Simulation summary

the reaction SiHOH* → OH* + SiH* on Ru(10-15) / rev-vdW-DF2 (remark: not checked against measurements) / reaction energy with each species adsorbed separately -0.74 eV
N on O's site in amorphous Ga-Zn oxide (Ga:Zn = 5:1), charge +1, as N bonded to an O, with O bonded to Ga at 1.87 Å, Ga at 2.14 Å, and N bonded to Ga at 1.89 Å, Ga at 2.02 Å, Ga at 2.10 Å / r²SCAN (remark: a learned potential made the glass) / O–N bond distance 1.522 Å / wavenumber of the highest harmonic normal mode of the defect in a frozen host 788 1/cm / Bader charge on that O atom -0.91 e / Bader charge on that N atom -0.95 e
theta-phase CuAl2, (101)[010] symmetric tilt GB, W on Al site, substitutional at the most compressed Al site, one solute per 0.92 nm² / r²SCAN (remark: not checked against measurements; a lower structure of the clean boundary exists) / solute binding energy relative to a substitutional site in bulk CuAl2, negative if bound 0.43 eV
CH3O-covered Ni/Si-terminated NiSi(010) (b < a < c setting), periodic surface cell of 1.16 square nanometres / rev-vdW-DF2 (remark: not checked against measurements; the surface itself rearranges; at best metastable in rev-vdW-DF2; may be far too high, as forms that rebuild the surface were set aside) / adsorbate formation energy, averaged over all adsorbates at 11.3/nm², with respect to CH4(g), H2O(g) and H2(g) 0.60 eV / adsorbate formation energy, averaged over all adsorbates at 12.1/nm², with respect to CH4(g), H2O(g) and H2(g) 0.88 eV
Ge (space group Fd-3m), Ge PKA, E_PKA = 14.3 eV, one run, T = 0 K, 144 atoms, CN = 4 (Ge), initial velocity along [-1 -0.32 -0.49], 54° off the PKA→bonded neighbor vector, impact parameter b = 0.6 Å to Ge 4.7 Å ahead / r2SCAN molecular dynamics / time of maximum potential energy 148.5 fs / PKA displacement at the potential energy maximum 3.93 Å / minimum Ge–Ge distance reached in the cell 2.06 Å
non-crystalline InGaZnO4, Zn atom (neighbours O at 1.96, 1.97, 2.01 and 2.17 Å; nearest metal Ga at 2.99 Å; 2.08 Å from the defect) at an O vacancy (charge +1; the missing O was bonded to 1 In, 1 Ga and 2 Zn; nearest metals Ga at 1.8 Å, Zn at 2.1 Å, Zn at 2.1 Å, In at 2.7 Å and In at 3.2 Å) / HSE06 on r2SCAN geometries (remark: a learned potential made the glass; this form is never the stable one in HSE06) / s-projected atomic spin population (PAW sphere) 0.017 electrons / l = 1 projected spin population in the atom's PAW augmentation sphere 0.016 electrons / d contribution to the atomic spin moment inside the PAW sphere 0.008 electrons
gas-phase silylation WH2Cp2 + SiH4 → WH2(SiH3)Cp + CpH / PBE0-D3(BJ)//ωB97X-D3(BJ) (remark: not checked against measurements; strong spin-orbit coupling is left out) / enthalpy change at 298 K from the separated reactants to the singlet activated complex of step 2 of 2 136.9 kJ/mol
gas-phase reaction NiF2 + H2 → NiHF + HF / ωB97M-V//PBE0-D3(BJ) (remark: not checked against measurements; the saddle lies below the separated products; oxidative addition wasn't searched) / single-step enthalpy barrier at 298 K from separated reactants 75.5 kJ/mol / Gibbs free energy of activation at 298 K and 1 bar (one step, relative to separated reactants) 102 kJ/mol / Gibbs free energy of activation at 500 K and 1 bar (one step, relative to separated reactants) 122 kJ/mol / Gibbs free energy of activation at 700 K and 1 bar (one step, relative to separated reactants) 143 kJ/mol
amorphous In-Ga-Zn oxide (In:Ga:Zn = 1:1:2), O atom (bonded to 1 Ga and 2 Zn; 2.78 Å from the defect) at an O vacancy holding two H (charge +2; as one H on metal and a hydroxyl; the missing O was bonded to 2 In and 2 Zn; nearest metals Zn at 1.8 Å, In at 2.1 Å, In at 2.4 Å, Zn at 3.0 Å and Ga at 3.4 Å) / r²SCAN (remark: such values missed their lab check; a learned potential made the glass) / ¹⁷O quadrupolar coupling constant C_Q 4.95 MHz / η_Q 0.47
hexagonal GaN, Si at the Ga position, defect charge +1, point group C3v / RPBE at r2SCAN's lattice / mean separation of the defect's silicon atom from 4 neighbouring nitrogen atoms 1.782 Å
pristine copper (100) substrate, C atom (bonded to 3 H and C) of intact adsorbed EtOH, adsorbed at an areal density of 0.99/nm² / PBEsol ΔSCF on r2SCAN+rVV10 geometries (remark: the hole is probably overscreened in this small cell) / C 1s XPS peak position on a Fermi-referenced binding-energy scale calibrated with one measured line 284.92 eV
gas-phase reaction GeCl3(OMe) → GeHCl3 + HCHO / ωB97M(2)//PBE0-D3(BJ) (remark: not checked against measurements) / enthalpy of activation, ΔH‡, at T = 298 K for one step 300.1 kJ/mol
an isolated pair of neutral Ni atoms, lowest electronic state found, relative to the separate atoms / scalar-relativistic r2SCAN (remark: not checked against measurements) / pair interaction energy at an interatomic distance of 0.25 Å 8302.2 eV / pair interaction energy at an interatomic distance of 0.3 Å 5369.5 eV / pair interaction energy at an interatomic distance of 0.35 Å 3668.3 eV / pair interaction energy at an interatomic distance of 0.4 Å 2524.2 eV / pair interaction energy at an interatomic distance of 0.45 Å 1722.1 eV / pair interaction energy at an interatomic distance of 0.5 Å 1200.0 eV
rutile-phase TiO2 with 2 substitutional Sn on the Ti sublattice per 8-formula-unit supercell, single SQS, zero stress, space group P1, ideal rutile axes with a ≤ b / PBEsol (remark: the same calculation in PBEsol on the r2SCAN+rVV10 structure missed its lab check) / optical dielectric constant ε_opt (E ∥ a) 6.25 / high-frequency dielectric constant along b 6.24 / c-axis electronic dielectric constant 7.35
6-atom tungsten nucleus on the surface of monolayer MoSe2, not reacted with the substrate / rev-vdW-DF2 (remark: the same calculation in r2SCAN+rVV10 missed its lab check) / energy of the heaped or upright form less the flat-lying form -2.78 eV
bixbyite-type Y2O3(111) prehydroxylated with 3.1 OH/nm² in bridge sites, after uptake of 1.0 HF/nm², in-plane supercell area: 1.94 nm2 / r2SCAN+rVV10 (remark: from a provisional projection) / pre-modification mean ICOHP of the back bonds to O that survive, at surface Y that becomes bonded to 1 added F -3.48 eV / average Y-O back-bond ICOHP after surface modification (unbroken bonds, surface Y with 1 added F) -3.20 eV
*MoOCl4 → *MoCl4 + *O on NH*-precovered Mo(110), 5.3 NH* nm⁻², periodic surface cell of 1.12 square nanometres / harmonic transition-state theory on r2SCAN+rVV10//rev-vdW-DF2 (remark: the same calculation in rev-vdW-DF2 missed its lab check on clean surfaces' barriers; the layer rearranges into a higher form than its reference, and a lower one may exist; may be too fast, as any rise to the separated fragments isn't counted) / decadic logarithm of the reactive sticking coefficient at 300 °C in the absence of blocking by the layer 0.0
polar orthorhombic (Pca21) HfO2 with Al on 6.25% of the cation sites and compensating vacancies on 1.56% of the O sites, stress-free, one quasi-random Hf30Al2O63 cell, uniform polarization reversal through the tetragonal structure / LDA (remark: not checked against measurements; the tetragonal structure is distorted) / energy barrier for polarization reversal 60.0 meV per formula unit / ΔE between final and initial polarization states, E_final − E_initial, with dopants kept on their original sites 37.5 meV per formula unit / half the switched polarization along c 48.3 μC/cm²
first transition state in the aqueous oxidation of the Si-H bond of Si(SiH3)3-H (a cluster model of silicon) by H2O2 with NH3, 3 further explicit waters, etchant at 1 mol/L, its parts already together, multistep oxidation; at this point: Si-O forms / ωB97M-V/SMD//B3LYP-D4 / Wiberg index of the scissile Si–H bond to the leaving group 0.81 / charge of the central Si in Knizia's intrinsic atomic orbital scheme 0.13 e / q_IAO(leaving H) -0.23 e / Wiberg bond index of the forming Si–O bond 0.19
amorphous In-Ga-Zn oxide (In:Ga:Zn = 2:1:1), In atom (with a share of the trapped electrons; neighbours O at 2.18, 2.27, 2.27, 2.30 and 2.37 Å; nearest metal In at 3.07 Å; 2.76 Å from the defect) at interstitial H (charge -1; as a hydroxyl; nearest metals Ga at 2.5 Å, Ga at 2.6 Å, In at 2.8 Å, Ga at 3.1 Å and Ga at 3.1 Å) / LAK ΔSCF on r2SCAN geometries (remark: not checked against measurements; a learned potential made the glass; it may ionize in a larger cell; metals trap two of the electrons, and in HSE06 such forms are almost never as stable as charge +1; includes a lasting rearrangement of the glass; without the cell's charged background, about 0.2 eV higher per unit of positive charge) / In 3d core-level binding energy shift relative to the In average in the defect-free film -0.35 eV
glassy SiO2, reaction Si-O + NH3 → Si-NH2 + H-O of one molecule with one Si-O bond, lowest located in a site search for this bond type / r2SCAN on r2SCAN+rVV10 geometries (remark: the same calculation in r2SCAN+rVV10 missed its lab check on reaction energies; a learned potential made the glass) / overall reaction energy from the free gas molecule and guest-free glass to the product (negative if downhill) -0.15 eV
amorphous HfO2 with 6.7 OH per nm², inhibitor layer of hexafluoroacetylacetone (enol) (bound by Hhfac + OH* → C5HO2F6* + H2O), 1.19 nm² cell, 0.8 molecules per nm² / r2SCAN+rVV10 (remark: one patch of a glass that a learned potential made) / mean interatomic distance of the O-Hf bonds to the surface 2.26 Å / mean Bader charge of the largest adsorbed fragment of a molecule -0.82 e / shift in the slab cell's dipole moment on inhibitor coverage, relative to the uninhibited surface (positive end towards vacuum counted as positive) -0.09 e Å
SiHF-Si + F⁻ reaction in water (Si–Si cleavage, (100)-like edge of the H-capped Si10 cage), 3 extra explicit H2O, [etchant] = 1 M, associative pathway / ωB97M-V/SMD//B3LYP-D4 (remark: this method missed its lab check) / product complex (PC) electronic energy relative to infinitely separated reactants -154.5 kJ/mol
4H-SiC (space group P63mc), interstitial Au, net spin 0 μB at charge +1 and 1 μB at charge 0, in a metastable form at charge +1 / r²SCAN (remark: one charge is never the lowest (negative U); such energies were too low in their lab check) / vertical photoluminescence energy for electron capture at charge +1 0.40 eV / E_abs for electron photoemission to the conduction band from q = 0 (vertical) 1.71 eV / vertical emission energy for radiative capture of a hole by the defect in charge state 0 0.90 eV / E_abs for hole photoemission to the valence band from q = +1 (vertical) 2.21 eV